Compound & Symmetry & System & Method & Remark & Result \\
\hline
CaHf$_{4}$Zn$_{5}$ (1 1 0) surface & P4/mmm, tetragonal & t$_{film}$ = 4.7 Å & HSE & - & average DOS within approximately ±0.2 eV of the Fermi level 0.700 states/eV per atom \\
MoRhTaTi & F$\bar{4}$3m, cubic & - & r²SCAN & - & average DOS within approximately ±0.2 eV of the Fermi level 0.440 states/eV per atom; average Fermi velocity 3.526 10⁵ m/s \\
CN$_{2}$VW$_{2}$ & P$\bar{6}$m2, hexagonal & - & r²SCAN+SOC & - & average DOS within approximately ±0.2 eV of the Fermi level 0.327 states/eV per atom \\
Au$_{3}$Sb$_{2}$ (11$\bar{2}$0) surface & R$\bar{3}$m, rhombohedral & t$_{film}$ = 4.0 Å & HSE & - & average DOS within approximately ±0.2 eV of the Fermi level 0.314 states/eV per atom \\
Ga$_{2}$Ni$_{2}$Sr & - & (101) thin film, ≈12-Å-thick layer with the outermost Ga substituted by In, indices in the ordered crystal's lattice basis & HISS+SOC & doubtful & average DOS within approximately ±0.2 eV of the Fermi level 0.363 states/eV per atom \\
CuGe$_{2}$La$_{2}$Ni (11$\bar{2}$0) surface & P$\bar{6}$m2, hexagonal & t$_{film}$ = 4.2 Å & r²SCAN+rVV10 & - & average DOS within approximately ±0.2 eV of the Fermi level 0.947 states/eV per atom \\
Sr3PdSn3Bi2 & P-62m & (10-10) surface, 14.1 Å film & GGA-PBEsol & - & average DOS within approximately ±0.2 eV of the Fermi level 0.353 states/eV per atom \\
Pd5Zn2Si & Pbam & (100) surface, 5.4 Å film & HSE & - & average DOS within approximately ±0.2 eV of the Fermi level 0.297 states/eV per atom \\
Ag$_{3}$BaSn (1 0 0) surface & I4mm, tetragonal & t$_{film}$ = 5.0 Å & r²SCAN+rVV10+SOC & - & average DOS within approximately ±0.2 eV of the Fermi level 0.540 states/eV per atom \\
AlAu$_{2}$BaGa (1 0 0) surface & I$\bar{4}$m2, tetragonal & t$_{film}$ = 8.9 Å & r²SCAN & - & average DOS within approximately ±0.2 eV of the Fermi level 0.687 states/eV per atom \\
PtTe$_{5}$ (1 0 0) surface & Cmmm, orthorhombic & t$_{film}$ = 6.2 Å & HSE & - & average DOS within approximately ±0.2 eV of the Fermi level 0.472 states/eV per atom \\
Ag$_{4}$CuIn (11$\bar{2}$0) surface & P3m1, trigonal & t$_{film}$ = 8.8 Å & r²SCAN & doubtful & average DOS within approximately ±0.2 eV of the Fermi level 0.397 states/eV per atom \\
EuIn$_{4}$ & - & (110) thin film, roughly 9 angstroms thick & GGA-PBEsol & - & average DOS within approximately ±0.2 eV of the Fermi level 0.804 states/eV per atom; degree of spin polarisation around E$_{F}$ 39.09 %; largest local spin magnetic moment μ$_{spin}$ 6.929 μ_B \\
GeMn$_{2}$Rh$_{3}$ & - & (010) thin film, ≈13-Å-thick layer with the outermost Mn substituted by Cr, indices in the ordered crystal's lattice basis & HSE & - & average DOS within approximately ±0.2 eV of the Fermi level 0.286 states/eV per atom; degree of spin polarisation around E$_{F}$ 16.98 %; largest local spin magnetic moment μ$_{spin}$ 4.198 μ_B \\
CuRh (1 1 0) surface & I4$_{1}$/amd, tetragonal & t$_{film}$ = 11.7 Å & HSE12 & - & average DOS within approximately ±0.2 eV of the Fermi level 0.428 states/eV per atom \\
ScNi2B2C & - & (100) film, about 8 Å thick (on the ordered crystal's own axes), with Pd for the outermost Ni & GGA-PBEsol & - & average DOS within approximately ±0.2 eV of the Fermi level 0.541 states/eV per atom \\
La3Rh2In3 & P-62m & (10-10) surface, 6.6 Å film & HSE & doubtful & average DOS within approximately ±0.2 eV of the Fermi level 0.664 states/eV per atom \\
AgIn$_{5}$Sb & I4mm, tetragonal & - & r²SCAN & - & average DOS within approximately ±0.2 eV of the Fermi level 0.451 states/eV per atom \\
Fe2Ir3Zn & P4/mmm & - & DFT-LDA & - & average DOS within approximately ±0.2 eV of the Fermi level 0.939 states/eV per atom; degree of spin polarisation around E$_{F}$ 2.27 %; largest local spin magnetic moment μ$_{spin}$ 1.691 μ_B \\
GaLa$_{2}$Pt (0 1 0) surface & P2$_{1}$/m, monoclinic & t$_{film}$ = 10.8 Å & HSE & - & average DOS within approximately ±0.2 eV of the Fermi level 0.714 states/eV per atom \\
CaGaRhSr (11$\bar{2}$0) surface & R3m, rhombohedral & t$_{film}$ = 8.5 Å & HSE & doubtful & average DOS within approximately ±0.2 eV of the Fermi level 0.505 states/eV per atom \\
AuBi$_{2}$Ca (1 0 0) surface & P4/nmm, tetragonal & t$_{film}$ = 11.7 Å & DFT-LDA & - & average DOS within approximately ±0.2 eV of the Fermi level 0.488 states/eV per atom \\
Mg5Sn2 & Ibam & (010) surface, 14.1 Å film & r²SCAN & doubtful & average DOS within approximately ±0.2 eV of the Fermi level 0.426 states/eV per atom \\
AuBi$_{2}$Ni (10$\bar{1}$0) surface & P$\bar{3}$m1, trigonal & t$_{film}$ = 7.5 Å & HSEsol+SOC & - & average DOS within approximately ±0.2 eV of the Fermi level 0.381 states/eV per atom \\
Al$_{3}$Ge$_{2}$Mg$_{3}$Pd (10$\bar{1}$0) surface & P$\bar{6}$2m, hexagonal & t$_{film}$ = 11.7 Å & DFT-LDA & - & average DOS within approximately ±0.2 eV of the Fermi level 0.307 states/eV per atom \\
C$_{2}$GaTa$_{4}$Zn (11$\bar{2}$0) surface & P$\bar{6}$m2, hexagonal & t$_{film}$ = 7.7 Å & r²SCAN & - & average DOS within approximately ±0.2 eV of the Fermi level 0.455 states/eV per atom \\
Ge$_{2}$Rh$_{2}$U & P4/nmm, tetragonal & - & rVV10 & not the ground state & average DOS within approximately ±0.2 eV of the Fermi level 1.488 states/eV per atom; degree of spin polarisation around E$_{F}$ 61.19 %; largest local spin magnetic moment μ$_{spin}$ 2.017 μ_B \\
BaPt$_{3}$ (10$\bar{1}$0) surface & R$\bar{3}$m, rhombohedral & t$_{film}$ = 3.9 Å & HSE12s & - & average DOS within approximately ±0.2 eV of the Fermi level 0.511 states/eV per atom \\
CaGe$_{2}$NiRu (1 0 0) surface & I$\bar{4}$m2, tetragonal & t$_{film}$ = 8.0 Å & vdW-DF3-opt2 & - & average DOS within approximately ±0.2 eV of the Fermi level 0.519 states/eV per atom \\
Te$_{4}$Zr$_{5}$ (0 0 1) surface & I4/m, tetragonal & t$_{film}$ = 5.7 Å & GGA-PBEsol & - & average DOS within approximately ±0.2 eV of the Fermi level 0.951 states/eV per atom \\
GePrSi & Imma, orthorhombic & - & HISS & - & average DOS within approximately ±0.2 eV of the Fermi level 0.328 states/eV per atom; degree of spin polarisation around E$_{F}$ 4.53 %; largest local spin magnetic moment μ$_{spin}$ 1.993 μ_B \\
Hf$_{3}$Si & - & (111) thin film, about 7 Å thick, with titanium in place of the outermost hafnium & GGA-PBEsol & - & average DOS within approximately ±0.2 eV of the Fermi level 1.470 states/eV per atom; degree of spin polarisation around E$_{F}$ 4.02 %; largest local spin magnetic moment μ$_{spin}$ 0.202 μ_B \\